At the DFT-r2SCAN level, TaMoGaB₃ (space group Cmcm) shows a bulk elastic modulus of 259 GPa.

According to DFT-r2SCAN, a neutral Mn vacancy in YMnBi₂ (space group P4/nmm) has a ΔM_tot per vacancy of 3.78 μ_B.

At the DFT-r2SCAN level, Ni₂GeTe (space group P3m1) shows a net spin moment of 0.00 μB per atom.

According to DFT-r2SCAN, Nb₅Ge₄ (space group Pnma) (elements: metals) has a formation energy E_f of the most favorable swap defect between two different elements of 3.04 eV.

At the DFT-r2SCAN level, ZrMo₃O₈ (space group P3̄m1) shows an average volume per atom of 11.6 Å^3/atom.

At the r2SCAN+U+rVV10 level, the (001) surface of alpha-VO(SO4) (space group P4/n) shows an E_surf of 0.40 J m⁻².

According to r2SCAN+rVV10, W₃C₁₅As₂O₁₅ (space group P1̄) has a theoretical band gap of 2.10 eV.

At the DFT-PBEsol level, UCoGeH₂ (space group P6₃/mmc) shows a ρ of 11.39 g/cc and a DOS at the Fermi level of 1.44 per eV per atom.

According to DFT-r2SCAN, Rb₂GdScO₄ (space group P2/c) has a ρ of 5.62 g/cc, a decomposition energy (negative if stable) of 22 meV per atom and a cohesive energy of 5.49 eV/atom.

At the r2SCAN+rVV10 level, the Zn₃BeTe₄(100) surface (space group P4̄3m) shows an E_surf of 0.63 J m⁻².

At the DFT-r2SCAN level, CoGa₅(BO₃)₆ (space group P3̄) shows a net spin moment of 0.00 μB per atom.

According to DFT-r2SCAN, the AgHgVO₄(210) surface (space group Pnma) has an E_surf of 0.42 J m⁻².

At the r2SCAN+U+rVV10 level, Cu₅Al₅GeO₁₂ (space group P2/m) shows a ρ of 5.02 g/cc and a decomposition energy (negative if stable) of 33 meV per atom.

According to DFT-r2SCAN, Ta₅Si₁₁ (space group C222) has a formation enthalpy of -0.36 eV/atom.

At the DFT-r2SCAN level, Ba₂BeO₃ (space group C2/m) shows a net spin moment of 0.00 μB per atom.

According to DFT-r2SCAN, Cd₂Zn₂Ta₂O₉ (space group P3̄c1) has an EST (hole) of 0.35 eV and a position of the hole polaron level relative to the valence band edge of 1.13 eV.